| Compound | Theory | Shortest bond from adsorbate C to surface Ru [Å] | Shortest bond from adsorbate O to surface Ru [Å] | Longest C-C bond length within the adsorbate [Å] | C-O bond length within the adsorbate [Å] |
|---|---|---|---|---|---|
| CH2C(CH2)CH2O adsorbate on Ru(0001) | rev-vdW-DF2 | 2.10 | 2.14 | 1.52 | 1.44 |